Computed values

Q: What does vdW-DF give for orthorhombic Hf2ZrVO8 in Cmmm (-2.4% biaxial strain parallel to (001))?
A: The density of states within about 0.4 eV of the Fermi level is 0.237 states/eV per atom, the spin polarisation near the Fermi level is 99.32 %, the largest spin moment on one atom is 0.982 μB, the energy relative to the unstrained cell is 13.91 meV/atom and the mean in-plane stress, positive in tension is -8.115 GPa.

Task: estimate the PBEsol result for rhombohedral Hf4Zr3N7 in R-3m (+3% shear, axes [0001] and [1-100]).
Answer: density of states within about 0.4 eV of the Fermi level 0.302 states/eV per atom, energy relative to the unstrained cell 6.738 meV/atom and shear stress 6.189 GPa

Q: What does PW91 give for rhombohedral MoSn3S8 in R-3m?
A: The density of states within about 0.4 eV of the Fermi level is 0.487 states/eV per atom, the shear modulus (Hill average) is 20.65 GPa, the Young's modulus (Hill average) is 51.44 GPa, the elastic constant C11 is 54.11 GPa, the elastic constant C12 is 19.33 GPa and the elastic constant C13 is 18.09 GPa.

Task: estimate the RPBE result for orthorhombic Ga (elemental gallium) in Fmmm.
Answer: density of states within about 0.4 eV of the Fermi level 0.341 states/eV per atom

Task: estimate the PBE result for NbMoS4 in Pmma (at 2 GPa) (remark: doubtful).
Answer: density of states within about 0.4 eV of the Fermi level 0.448 states/eV per atom

Q: What does LDA give for Tl2Ba2CuO6 in I4/mmm (+1.5% biaxial strain in the (100) plane) (remark: doubtful)?
A: The density of states within about 0.4 eV of the Fermi level is 0.155 states/eV per atom.

Q: What does r2SCAN give for CoNi4Si10 in I4/mmm (+2% biaxial strain in the (001) plane)?
A: The density of states within about 0.4 eV of the Fermi level is 0.197 states/eV per atom, the energy relative to the unstrained cell is 6.498 meV/atom and the mean in-plane stress, positive in tension is 4.126 GPa.

Q: What does r2SCAN+D3(BJ)-ATM give for monoclinic PdAu4Cu3Sn4 in C2/m (pressure: 6 GPa)?
A: The density of states within about 0.4 eV of the Fermi level is 0.290 states/eV per atom.